First-principles data

| Compound | Case | Functional | Remark | Result |
|---|---|---|---|---|
| silicon (100)-(2×1) with a single fluorine on each dimer atom | etch step (*Si)2(*SiF)Si• + F2(g) → (*Si)2(*SiF)SiF + F(g) (the dangling bond taking F from F2), 1.18 nm² cell | rev-vdW-DF2//r²SCAN+rVV10 | r2SCAN+rVV10 missed its lab check on barriers; no saddle was found; other bonds change too; semilocal DFT tends to lower or remove radicals' barriers; the path was followed in a higher electronic state | maximum energy climb along the path through desorption, from any state to a later one 3.83 eV |
| AlCl3 adsorbed on the clean ZrN(100) surface | coverage 0.73 per nm², intact | vdW-DF2 | the same calculation in r2SCAN+rVV10 missed its lab check | adsorption energy using one-half the total energy of free Al2Cl6 as the zero -2.29 eV |
| an isolated pair of neutral Si and Fe atoms | lowest electronic state found, relative to the separate atoms | scalar-relativistic Hartree-Fock | not checked against measurements | interaction energy at a separation of 0.2 Å 7006.0 eV; interaction energy at a separation of 0.25 Å 4484.4 eV; interaction energy at a separation of 0.3 Å 2941.5 eV; interaction energy at a separation of 0.35 Å 1985.7 eV; interaction energy at a separation of 0.4 Å 1390.5 eV; interaction energy at a separation of 0.45 Å 1006.2 eV |
| InP (F-43m) with 6.25% of the P atoms replaced by Se (1.2×10²¹ cm⁻³) | periodic array of neutral dopants, at the undoped r2SCAN+rVV10 lattice, no spin-orbit coupling | r2SCAN meta-GGA | not checked against measurements | electron–dopant coupling strength (RMS matrix element × cell volume, Δk = 1.07 Å⁻¹, 0.81 eV from the CB edge) 42 eV Å³ |
| 4H-SiC | vacancy–F defect pair (V_Si–F_i), 4H polytype, charge -2, spin 1/2, on the quasi-cubic site of Si, about Cs symmetry, nucleus: Si with 4 C at 1.83 to 1.90 Å, 1.83 Å from the atom with the most spin | HSE06 hybrid DFT | the isotropic part lacks core polarization | ²⁹Si a_iso 33.1 MHz; axial spin-dipolar term b of the ²⁹Si A-tensor (A∥ = a_iso + 2b) 1.13 MHz |
| TiO2 in the α-PbO2 structure with 1 Ti replaced by Zn and 1 oxygen vacancy in a cell of 12 formula units | lowest arrangement found, stress-free | DFT-LDA | the same calculation in r2SCAN+rVV10 missed its lab check; these methods wrongly put other TiO2 phases below rutile; the α-PbO2-type cell's phonons weren't tested | ΔE vs. rutile -4.2 meV per formula unit |
| extra lanthanum atom in fluorosilicate glass (SiOF) with F content of 7% | charge 0, mean over cells' lowest sites | r2SCAN meta-GGA | this method missed its lab check; the glass is a bond-switching model | separation of the lanthanum atom from its closest neighbor 2.14 Å |
| pseudomorphic Ag/Ta(110) | - | GGA-PBEsol | the same calculation in r2SCAN+rVV10 missed its lab check on wetting | energy per atom to add ML 1, referenced to strain-free bulk metal (negative if wetting) -0.42 eV; formation energy per atom of monolayer 2 relative to the unstrained bulk metal -0.10 eV; formation energy per atom of monolayer 3 relative to the unstrained bulk metal 0.07 eV; formation energy of the first monolayer per unit area, from the bulk metal and the bare substrate -0.88 J/m^2; per-atom atomization energy of the first adsorbed monolayer, to free atoms and the bare substrate 3.50 eV; energy per atom to bury the first monolayer beneath the top substrate layer 1.31 eV |